First-principles data

C13H17BO3 (P-1); r2SCAN+rVV10; electron mass (at 5° from a) 7.5 m_e; electron mass (at 17° from the normal to the ab plane) 47 m_e
Sn3(PO4)F3 (R3); r²SCAN; electron mass (in the ab plane) 1.2 m_e; electron mass (along c) 1.7 m_e
Sr2UNpO6 (P21/c); r2SCAN+U; electron mass (at 5° from a) 2.0 m_e; electron mass (at 5° from the normal to the ab plane) 3.2 m_e; electron mass (along b) 3.3 m_e
Mg2ScNbN4 (P2/m); r²SCAN; electron mass (along b) 0.24 m_e; electron mass (at 4° from [101]) 0.33 m_e; electron mass (at 4° from [10−1]) 1.1 m_e